Ti₅Ir in P4/mmm by LDA -> average DOS within approximately ±0.2 eV of the Fermi level 1.290 states/eV per atom
CsRbZn₂Bi₂ in P4mm by MACE-MPA-0 (machine-learned potential) -> single-crystal elastic constant C44 6.59 GPa, isotropic Poisson ratio (VRH) 0.276, speed of sound (longitudinal, polycrystalline) 2.121 km s⁻¹, transverse acoustic velocity vT in polycrystalline form 1.179 km s⁻¹, Debye temperature derived from elastic moduli 118.0 K
normal spinel Mg₂SnO₄ by r2SCAN -> average lattice thermal conductivity at 300 K 28.75 W/(m K), average lattice thermal conductivity of the isotopically pure crystal at 300 K 30.09 W/(m K)
Zr₂WN₃ in Immm by PBEsol+SOC -> calculated Eg 0.00 eV
GaAl₂BN₄ in I4̄, (001) biaxial strain, ε = -3% by PET-MAD-S 1.6 (machine-learned potential) -> atomic volume 9.0 Å3/atom
CuPdIn in C2/m, lattice fixed to that of PtPdIn by HSE06 -> calculated Eg 0.00 eV
Rb3Al2GaBi3H3 in R3 by r2SCAN -> wavenumber of the lowest-lying optical phonon at the Brillouin zone centre (negative if imaginary) 46.76 cm-1
MgCdTe₂ in R3m, [0001] axis strained uniaxially by -2% by PET-OMAD-S (machine-learned potential) -> strain-induced change in total energy 1.738 meV/atom, axial stress under uniaxial loading (tensile positive) -0.831 GPa
Ba3HfSnPbO9 in P3m1 by r2SCAN (remark: doubtful) -> hole effective mass (harmonic mean over directions) 1.188 m_0
Al₅As₂P₃ in R3m, (0001) biaxial strain, ε = +1.5% by GFN1-xTB (tight binding) -> atomic volume 21.9 Å3/atom
In₂Ga₂AlAs₅ in I4̄m2 by r2SCAN -> transverse acoustic velocity vT in polycrystalline form 2.725 km s⁻¹, Debye temperature derived from elastic moduli 308.6 K
BaY₂Se₃ in P3̄m1 by optB86b-vdW -> atomic volume 26.7 Å3/atom